Simulation summary

Q: What does DFT (PBEsol) give for Ga3P2N in P3m1?
A: The volume is 17 A^3/atom.

Task: estimate the DFT (r2SCAN) result for Mo2GaC MAX phase in P63/mmc (+1% biaxial strain in the (0001) plane).
Answer: volume 13 A^3/atom

Q: What does DFT (PBEsol) give for TlScF6 in R-3 (at 5 GPa)?
A: The softest optical mode frequency at q = 0 (negative if unstable) is 71.44 1/cm.

Q: What does DFT (PBEsol) give for K3In2Br5 in I4/mmm (+2.25% shear, axes [110] and [001]) (remark: without LO-TO splitting)?
A: The maximum zone-center phonon frequency (no LO-TO splitting) is 135 1/cm.